Computed values

LAK on r2SCAN geometries predicts that a Ga atom (bonded to 4 O; 3.73 Å from the defect) at an O vacancy holding two H (charge +2; as one H on metal and a hydroxyl; the missing O was bonded to 1 In and 2 Ga; nearest metals Ga at 1.9 Å, Ga at 2.1 Å, In at 2.3 Å, Zn at 2.9 Å and Zn at 3.1 Å) in amorphous InGaZnO4 (remark: such values missed their lab check; a learned potential made the glass; includes a lasting rearrangement of the glass; the sign means little, as η is near 1) has a ⁷¹Ga quadrupole coupling constant (C_Q) of -6.7 MHz.
HSE06 on r2SCAN geometries gives a Ga atom (bonded to 5 O; 3.83 Å from the defect) at an O vacancy holding one H (charge -1; as H on metal; the missing O was bonded to 3 Ga; nearest metals Ga at 1.6 Å, Ga at 1.6 Å, Ga at 2.1 Å, Ga at 3.3 Å and Ga at 3.4 Å) in amorphous Ga2O3 (remark: such values missed their lab check; a learned potential made the glass; metals trap two of the electrons, and in HSE06 such forms are almost never as stable as charge +1) a ⁷¹Ga quadrupole coupling constant (C_Q) of -15.7 MHz.
r2SCAN with semicore states predicts that a Ga atom (bonded to 4 O at 1.83 to 1.87 Å) in amorphous InGaZnO_x (In/Ga/Zn molar ratio 1/3/2) (defect-free quenched configuration #3) (remark: such values missed their lab check; a learned potential made the glass; the sign means little, as η is near 1) has a ⁷¹Ga quadrupole coupling constant (C_Q) of -15.6 MHz.